| formula | space group | method | minimum optical phonon frequency ω_min at the Γ point (imaginary modes negative) [cm-1] | direction-averaged lattice contribution to the thermal conductivity at room temperature [W/m-K] | κ_lat ⊥ c at room temperature [W/m-K] | lattice thermal conductivity κL along c at room temperature [W/m-K] | mean κ_lat of the monoisotopic crystal at room temperature [W/m-K] |
|---|---|---|---|---|---|---|---|
| InAlPAs | P3m1 | GGA-PBEsol | 57.70 | 30.09 | 31.32 | 27.64 | 30.17 |